Computed values

Calculations on monoclinic Cd2Zn3S5 (C2) with G0W0 from r2SCAN (with r2SCAN's spin-orbit coupling added) yield a theoretical spin-orbit-corrected G0W0 minimum direct gap of 3.00 eV and a theoretical Eg,dir − Eg (G0W0+SOC) of 0.00 eV.
With G0W0 from r2SCAN (with r2SCAN's spin-orbit coupling added), we obtain for CdZn2Se3 (Cc) a theoretical spin-orbit-corrected G0W0 minimum direct gap of 2.13 eV and a theoretical Eg,dir − Eg (G0W0+SOC) of 0.00 eV.
With G0W0 from r2SCAN (with r2SCAN's spin-orbit coupling added), we obtain for orthorhombic Cd2ZnSe3 (Imm2) a theoretical spin-orbit-corrected G0W0 minimum direct gap of 1.81 eV and a theoretical Eg,dir − Eg (G0W0+SOC) of 0.00 eV.
Calculations on rock-salt PbTe (Fm-3m) with G0W0 from r2SCAN (with r2SCAN's spin-orbit coupling added) yield a theoretical spin-orbit-corrected G0W0 minimum direct gap of 0.31 eV and a theoretical Eg,dir − Eg (G0W0+SOC) of 0.00 eV.
Calculations on orthorhombic CsP5 (Pmc21) with G0W0 from r2SCAN (with r2SCAN's spin-orbit coupling added) yield a theoretical spin-orbit-corrected G0W0 minimum direct gap of 2.38 eV and a theoretical Eg,dir − Eg (G0W0+SOC) of 0.00 eV.
Calculations on rhombohedral Sc3InS6 (R3) with G0W0 from r2SCAN (with r2SCAN's spin-orbit coupling added) yield a theoretical spin-orbit-corrected G0W0 minimum direct gap of 3.13 eV and a theoretical Eg,dir − Eg (G0W0+SOC) of 0.40 eV.
Calculations on orthorhombic CdSnAsP (I212121) with G0W0 from r2SCAN (with r2SCAN's spin-orbit coupling added) yield a theoretical spin-orbit-corrected G0W0 minimum direct gap of 0.63 eV and a theoretical Eg,dir − Eg (G0W0+SOC) of 0.00 eV.
With G0W0 from r2SCAN (with r2SCAN's spin-orbit coupling added), we obtain for triclinic RbSb2Se4 (P-1) a theoretical spin-orbit-corrected G0W0 minimum direct gap of 2.12 eV and a theoretical Eg,dir − Eg (G0W0+SOC) of 0.43 eV.
Calculations on rhombohedral ZnInAsTe (R3m) with G0W0 from r2SCAN (with r2SCAN's spin-orbit coupling added) yield a theoretical spin-orbit-corrected G0W0 minimum direct gap of 0.94 eV and a theoretical Eg,dir − Eg (G0W0+SOC) of 0.00 eV.
With G0W0 from r2SCAN (with r2SCAN's spin-orbit coupling added), we obtain for tetragonal Pb2SnO4 (P42/mbc) a theoretical spin-orbit-corrected G0W0 minimum direct gap of 3.70 eV and a theoretical Eg,dir − Eg (G0W0+SOC) of 0.06 eV.
Calculations on monoclinic KTlS (P21/m) with G0W0 from r2SCAN (with r2SCAN's spin-orbit coupling added) yield a theoretical spin-orbit-corrected G0W0 minimum direct gap of 2.88 eV and a theoretical Eg,dir − Eg (G0W0+SOC) of 0.26 eV.
Calculations on monoclinic Ca2YBiO6 (P21/c) with G0W0 from r2SCAN (with r2SCAN's spin-orbit coupling added) yield a theoretical spin-orbit-corrected G0W0 minimum direct gap of 4.55 eV and a theoretical Eg,dir − Eg (G0W0+SOC) of 0.12 eV.
With G0W0 from r2SCAN (with r2SCAN's spin-orbit coupling added), we obtain for anti-Ruddlesden-Popper Ca4Sb2O (I4/mmm) a theoretical spin-orbit-corrected G0W0 minimum direct gap of 2.19 eV and a theoretical Eg,dir − Eg (G0W0+SOC) of 0.24 eV.
Calculations on orthorhombic Ba3SiS5 (Pnma) with G0W0 from r2SCAN (with r2SCAN's spin-orbit coupling added) yield a theoretical spin-orbit-corrected G0W0 minimum direct gap of 4.45 eV and a theoretical Eg,dir − Eg (G0W0+SOC) of 0.00 eV.
Calculations on trigonal Nb3TeBr3Cl4 (P3m1) with G0W0 from r2SCAN (with r2SCAN's spin-orbit coupling added) yield a theoretical spin-orbit-corrected G0W0 minimum direct gap of 1.66 eV and a theoretical Eg,dir − Eg (G0W0+SOC) of 0.00 eV.
Calculations on rhombohedral CdZn4Se5 (R3m) with G0W0 from r2SCAN (with r2SCAN's spin-orbit coupling added) yield a theoretical spin-orbit-corrected G0W0 minimum direct gap of 2.10 eV and a theoretical Eg,dir − Eg (G0W0+SOC) of 0.00 eV.
Calculations on cubic ZnBe3Te4 (P-43m) with G0W0 from r2SCAN (with r2SCAN's spin-orbit coupling added) yield a theoretical spin-orbit-corrected G0W0 minimum direct gap of 2.87 eV and a theoretical Eg,dir − Eg (G0W0+SOC) of 0.00 eV.
With G0W0 from r2SCAN (with r2SCAN's spin-orbit coupling added), we obtain for monoclinic AuO (C2/m) a theoretical spin-orbit-corrected G0W0 minimum direct gap of 1.20 eV and a theoretical Eg,dir − Eg (G0W0+SOC) of 0.46 eV.
With G0W0 from r2SCAN (with r2SCAN's spin-orbit coupling added), we obtain for orthorhombic Ag2ZnIn2S5 (C2221) a theoretical spin-orbit-corrected G0W0 minimum direct gap of 1.74 eV and a theoretical Eg,dir − Eg (G0W0+SOC) of 0.00 eV.
Calculations on monoclinic CsAg2InS3 (P21/c) with G0W0 from r2SCAN (with r2SCAN's spin-orbit coupling added) yield a theoretical spin-orbit-corrected G0W0 minimum direct gap of 2.22 eV and a theoretical Eg,dir − Eg (G0W0+SOC) of 0.04 eV.
With G0W0 from r2SCAN (with r2SCAN's spin-orbit coupling added), we obtain for RbSbF5 (P1) a theoretical spin-orbit-corrected G0W0 minimum direct gap of 7.94 eV and a theoretical Eg,dir − Eg (G0W0+SOC) of 0.68 eV.
With G0W0 from r2SCAN (with r2SCAN's spin-orbit coupling added), we obtain for monoclinic Pb2Zr3S8 (C2/m) a theoretical spin-orbit-corrected G0W0 minimum direct gap of 2.25 eV and a theoretical Eg,dir − Eg (G0W0+SOC) of 0.33 eV.
With G0W0 from r2SCAN (with r2SCAN's spin-orbit coupling added), we obtain for Ba2SrTeO6 (R-3) a theoretical spin-orbit-corrected G0W0 minimum direct gap of 6.18 eV and a theoretical Eg,dir − Eg (G0W0+SOC) of 0.12 eV.
With G0W0 from r2SCAN (with r2SCAN's spin-orbit coupling added), we obtain for triclinic Bi14MoO24 (P1) a theoretical spin-orbit-corrected G0W0 minimum direct gap of 3.87 eV and a theoretical Eg,dir − Eg (G0W0+SOC) of 0.07 eV.